Calculated properties

Crystal; Case; Theory; Remark; Result
vacuum-separated ZrO2 (001) slab containing 4 cation planes and constructed from the non-centrosymmetric orthorhombic structure (space group Pca2_1); polar direction c, 27 Å² surface cell with 1 H⁺ attached to the negative face and 1 OH⁻ to the positive face; r2SCAN+rVV10; not checked against measurements; "mean bond distance from O to its 2 nearest-neighbor cations at the surface the polarization points away from 2.01 angstrom; average net Bader charge of O with 2 cation neighbors at the P− surface -1.24 e; mean bond distance from O to its 3 nearest-neighbor cations at the surface the polarization points away from 2.17 angstrom; average net Bader charge of O with 3 cation neighbors at the P− surface -1.35 e; mean bond length ⟨d⟩ between OH and its 2 cation neighbours on the face with negative bound charge 2.19 angstrom; average net Bader charge of 2-fold cation-coordinated OH at the negative polar surface -0.68 e"
a free-standing (011) film of 5 cation layers cut from antipolar orthorhombic (Pbca) Hf0.5Zr0.5O2; indexed on a 10.0 × 5.2 × 5.1 Å cell, Hf and Zr in alternate planes, bare; r2SCAN+rVV10; "not checked against measurements; it may have no barrier to the lower form; only metastable"; "⟨M–O⟩ bond length of 2-coordinated O at the higher-vacuum-level termination 2.01 angstrom; mean Bader charge on O atoms coordinated to 2 cations on the higher-vacuum-level face -1.26 e; ⟨M–O⟩ bond length of 3-coordinated O at the higher-vacuum-level termination 2.15 angstrom; mean Bader charge on O atoms coordinated to 3 cations on the higher-vacuum-level face -1.32 e"
vacuum-separated HfO2 (001) slab containing 6 cation planes and constructed from the non-centrosymmetric orthorhombic structure (space group Pca2_1); polar axis [001], 26 Å² surface cell with 1 × (N substituted for O on the P+ surface, H⁺ adsorbed on the P− surface); r2SCAN+rVV10; not checked against measurements; "mean bond distance from O to its 2 nearest-neighbor cations at the surface the polarization points away from 2.00 angstrom; average net Bader charge of O with 2 cation neighbors at the P− surface -1.25 e; mean bond distance from O to its 3 nearest-neighbor cations at the surface the polarization points away from 2.16 angstrom; average net Bader charge of O with 3 cation neighbors at the P− surface -1.35 e; mean bond length ⟨d⟩ between OH and its 2 cation neighbours on the face with negative bound charge 2.16 angstrom; average net Bader charge of 2-fold cation-coordinated OH at the negative polar surface -0.68 e"